Formula & System & Functional & Remark & Core-level Ga 2p binding-energy shift (relative to its element's mean in the defect-free film) [eV] \\
\hline
low-density non-crystalline InGaZnO$_4$ (mass density 5.53 g/cm³) & Ga atom (neighbours O at 1.88, 1.90, 1.93 and 1.99 Å; H at 1.67 Å; nearest metal Zn at 2.93 Å; 1.67 Å from the defect) at interstitial H (charge -1; as H on metal; nearest metals Ga at 1.7 Å, Ga at 2.0 Å, Zn at 2.9 Å, Ga at 2.9 Å and Ga at 3.4 Å) & r2SCAN ΔSCF & not checked against measurements; a learned potential made the glass; usually not the lowest form at this charge; includes a lasting rearrangement of the glass; without the cell's charged background, about 0.2 eV higher per unit of positive charge & -0.23 \\